DFT results

[GGA-PBE] Li2SbNbO6 (space group R3): atomic volume = 11 Å3/atom
[LDA] ordered Sn0.25Si0.25Ge0.5 (space group R3m), (11-20) face, 6.2 Å slab, dangling bonds saturated with H: ionization potential = 4.8 eV
[GGA-PBE] α′-Ag3In, neutral Ag-site vacancy, 32-atom supercell (remark: doubtful): DOS within ~0.4 eV of EF = 0.321 states/eV per atom
[r²SCAN] W2FeB2 (space group Immm): atomic volume = 10 Å3/atom
[SevenNet-0+D3(BJ) (machine-learned potential)] BaSrHfTiO6 (space group Pmmm): Hill shear modulus = 98.59 GPa, polycrystalline Young's modulus (Hill) = 248.1 GPa, max. Γ phonon freq. (computed cell) = 778.6 cm-1, Poisson's ratio νH in the Hill approximation = 0.258, polycrystalline longitudinal sound velocity = 6.668 km/s, isotropic aggregate VS = 3.808 km/s
[MACE-MPA-0 (machine-learned potential)] ordered Ge0.5Si0.5O2 (space group C222_1), substitutional P on the O site (site 1 of 2), 1 out of 16: substitution energy = 5.3 eV
[GGA-PBEsol] Sn2GeSi9 (space group Cm): E_form = 0.1 eV atom⁻¹
[GGA-PBEsol] WC-type molybdenum phosphide, (11-20) face, film 8.0 angstroms in thickness: vacuum work function = 4.6 eV
[HSE06@PBE] SnGeBi4Te8 (space group C2/m): calculated lowest direct bandgap = 0.686 eV
[r²SCAN] WSiO4 (space group I4_1md), (110) face, film 6.5 angstroms in thickness: E_vac − E_CBM = 4.3 eV
[r²SCAN] InTaS2Se2 (space group P21/c), (001) surface, 9.5 Å film: calculated lowest direct bandgap = 0.607 eV
[GGA-PBEsol] HfZrGe2O8 (space group I-4), substitutional Ga on the Ge site (site 2 of 2), 1 out of 4: net μ_spin per cell = 1 μ_B, largest atomic spin magnetic moment = 0.095 μ_B